According to derived from a search for surface states (r²SCAN), Cd2GeSiP4 in I-4 (remark: may differ on a face or cut of like energy) has a semilocal E_g(surface)/E_g(bulk) of 67 %.